Simulation summary

## Rb2NaLaCl6 (P21/c, monoclinic)
r²SCAN + spin-orbit coupling results
spin-orbit-induced spin splitting in the valence band: 0.00 meV
spin-splitting coefficient αVB: 0.00 eV Å
spin-splitting energy ΔE (CB): 0.00 meV
spin-splitting coefficient α for conduction electrons: 0.00 eV Å

## CaCoGa2 (Cmcm, orthorhombic)
r2SCAN results
mean atomic volume: 18.1 Å³ per atom

## CsGaS3 (P21/c, monoclinic)
r²SCAN+rVV10 shifted to the HSE06 gap results
static refractive index n(0): 2.04
optical permittivity ε_opt: 4.17
real part of the complex refractive index at 589 nm: 2.11
birefringence in the long-wavelength limit: 0.172
birefringence at 589 nm: 0.191
Abbe number: 23

## Fe2IrZn (P4/mmm)
r2SCAN results
absolute value of the spin moment μS at the Fe site (SOC included): 3.04 μB
absolute value of the spin moment μS at the Ir site (SOC included): 0.54 μB
net spin moment with SOC: 6.40 μB per formula unit

## DySb (Fm-3m, cubic)
r²SCAN+rVV10 results
σ_abs/V for a small spherical nanoparticle in water at λ = 400–700 nm: 12 μm²/μm³
σ_abs/V for a small spherical nanoparticle in water at λ = 700–1350 nm: 5.1 μm²/μm³

## Ti2NbC3 (Pnma, orthorhombic)
r2SCAN results
bulk modulus B0: 281 GPa

## SrZn3Sb3 (P63/m, hexagonal)
r²SCAN+rVV10 results
Sr 4d projected DOS at the Fermi level (states/eV per Sr atom): 0.12
Zn 3d projected DOS at the Fermi level (states/eV per Zn atom): 0.021
Sb 5s projected DOS at the Fermi level (states/eV per Sb atom): 0.008
Sb 5p projected DOS at the Fermi level (states/eV per Sb atom): 0.69

## Ca4LaGa5 (P4/mmm, tetragonal)
r2SCAN results
avg. Bader charge (Ca): 1.30 e
avg. Bader charge (La): 1.17 e
avg. Bader charge (Ga): -1.28 e